Calculated properties

1. MgCdSe2 [P3m1], neutral Mg vacancy, 36-atom cell: PBE (remark: doubtful: the moment doesn't fit the electron count, so bands are partly filled on this k-mesh) M_tot per cell 1.5 Bohr magnetons, maximum atom-resolved spin moment 0.176 Bohr magnetons
2. ordered In₀.₆₂₅Ga₀.₃₇₅Se₀.₆₂₅S₀.₃₇₅ [P1], neutral Ga vacancy (site 1 of 3), supercell size: 32 atoms: PBE+D4 (remark: doubtful) M_tot per cell 0.431 Bohr magnetons, maximum atom-resolved spin moment 0.050 Bohr magnetons
3. Na2PdC2 [P-3m1], neutral C vacancy, 30-atom cell: r2SCAN M_tot per cell 1.999 Bohr magnetons, maximum atom-resolved spin moment 0.502 Bohr magnetons
4. NaBiTi2O6 [R3], In substituting for Ti (3-fold site), 1 in 8: r2SCAN M_tot per cell 1 Bohr magnetons, maximum atom-resolved spin moment 0.172 Bohr magnetons
5. SnSi9 [Cm], neutral Si vacancy (site 5 of 9), 30-atom cell: r2SCAN (remark: doubtful: the moment doesn't fit the electron count, so bands are partly filled on this k-mesh) M_tot per cell 0.667 Bohr magnetons, maximum atom-resolved spin moment 0.088 Bohr magnetons
6. ordered AlP₀.₅As₀.₅ [P3m1], neutral As vacancy, supercell size: 36 atoms: PBE (remark: doubtful) M_tot per cell 0.332 Bohr magnetons, maximum atom-resolved spin moment 0.018 Bohr magnetons
7. AlBP₂ [P4̄m2], neutral B self-interstitial, supercell size: 32 atoms: revPBE M_tot per cell 1 Bohr magnetons, maximum atom-resolved spin moment 0.166 Bohr magnetons
8. ordered Rb₀.₅K₀.₅H [R3̄m], neutral H self-interstitial, supercell size: 28 atoms: LDA M_tot per cell 1 Bohr magnetons, maximum atom-resolved spin moment 0.033 Bohr magnetons